near-interface Si dangling bond (back bonds: 2 Si, 1 O) in SiO₂ on Si(001), depth in Si = 1.3 Å, relative to interface 1
functional: HISS
remark: one site in one model; one charge is only metastable; the same calculation in HSE06 failed its lab check
(0/-1) charge transition level above the Si VBM: 1.57 eV